crystal & symmetry & system & functional & remark & result \\
\hline
tantalum molybdenum selenide (TaMo₃Se₈) & Imm2 & - & PBE+D3(BJ) & - & distance from tantalum to the furthest atom in its first coordination sphere 2.567 Å \\
W3NbS8 & P-6m2 & - & GFN1-xTB (tight binding) & - & lowest optical-branch frequency at the BZ center (negative for an imaginary mode) 12.90 cm^-1 \\
tin selenide (SnSe₂) & - & two-dimensional crystal & r²SCAN & - & electron affinity (EA) 5.2 eV \\
indium gallium aluminum nitride (In₃Ga₂AlN₆) & Cm & - & r²SCAN & - & computed lowest direct band-gap energy E_dir 0.915 eV \\
lanthanum germanide (La₂Ge) & P6₃/mmc & - & PET-OMat-S (machine-learned potential) & - & lowest optical-branch frequency at the BZ center (negative for an imaginary mode) 55.18 cm^-1 \\
tin molybdenum sulfide (SnMoS₄) & Cm & -3% isotropic strain within the (100) plane & PBE+D3(BJ) & - & distance from sulfur to the furthest atom in its first coordination sphere 2.613 Å; strain component in the direction normal to (100) 3.108 % \\
tantalum vanadium nitride (Ta₅V₅N₁₂) & P321 & - & r2SCAN+rVV10 & doubtful: it includes the strain energy of another functional's geometry & formation energy -1.3 eV/atom \\
indium aluminum oxide (InAlO₃) & C2/m & - & SevenNet-0 (machine-learned potential) & - & average volume per atom 11 A^3/atom \\